r2SCAN+rVV10 with HSE06 band edges predicts that AgCuS(010) (Cmcm) deposited on SrTiN<sub>2</sub>(001) (P4/nmm) has a valence band discontinuity ΔE<sub>v</sub> (positive if higher in AgCuS) of -0.723 eV and a conduction band discontinuity ΔE<sub>c</sub> (positive if higher in AgCuS) of -1.51 eV.

r2SCAN+rVV10 with HSE06 band edges predicts that P63/mmc Re(10-11) on P63mc AlN(10-10), fit 2 (remark: this method failed a lab check: a barrier's change between two metals on one substrate) has a barrier height Φ<sub>Bn</sub> of 2.69 eV and a barrier height Φ<sub>Bp</sub> of 2.96 eV.

r2SCAN+rVV10 with HSE06 band edges predicts that P(010) (Cmce) deposited on CaO<sub>2</sub>(001) (I4/mmm) has a valence band discontinuity ΔE<sub>v</sub> (positive if higher in P) of 1.28 eV and a conduction band discontinuity ΔE<sub>c</sub> (positive if higher in P) of -3.44 eV.

r2SCAN+rVV10 with HSE06 band edges predicts that P6/mmm HfB2(10-11) on F-43m AlAs(110) (remark: this method failed a lab check: a barrier's change between two metals on one substrate) has a barrier height Φ<sub>Bn</sub> of 0.714 eV and a barrier height Φ<sub>Bp</sub> of 1.27 eV.

r2SCAN+rVV10 gives Im-3m Li(110) on Pnma ZrPtGe(100), fit 4 an interface separation energy of 2.35 J/m^2, a shortest distance across the interface of 2.48 Å and a Φ(Li) − Φ(ZrPtGe) of -1.67 eV.

r2SCAN+rVV10 with HSE06 band edges gives a Co<sub>2</sub>Al<sub>9</sub>(001) (P2<sub>1</sub>/c) contact to PrSF(001) (P4/nmm) (remark: this method failed a lab check: a barrier's change between two metals on one substrate; 4f levels left out) a barrier height Φ<sub>Bn</sub> of -0.273 eV and a barrier height Φ<sub>Bp</sub> of 2.35 eV.

r2SCAN+rVV10 predicts that Sn(110) (I4<sub>1</sub>/amd) on a Te(10-10) (P3<sub>1</sub>21) substrate has a shortest distance across the interface of 2.93 Å and an interface dipole Δ of -0.0461 eV.

r2SCAN+rVV10 gives LaNi<sub>2</sub>(111) (Fd-3m) on a PdSi(101) (Pnma) substrate an interface separation energy of 2.56 J/m^2, a shortest distance across the interface of 2.24 Å and a Φ(LaNi<sub>2</sub>) − Φ(PdSi) of -1.79 eV.